| formula | symmetry | functional | result |
|---|---|---|---|
| NiRhSn2 | P-3m1 | r2SCAN meta-GGA | ε″ (interband, 3 eV) 8.7; ε″ (interband, 5 eV) 8.9 |
| C₁₁H₁₃N₂O₂PS | P1̄ | r2SCAN+rVV10 shifted to the HSE06 gap | static refractive index n(0) 1.78; optical dielectric constant 3.16; index of refraction n for 589 nm light 1.83; birefringence Δn at long wavelengths 0.219; birefringence value (Δn) at λ = 589 nm 0.255; reciprocal dispersive power 22 |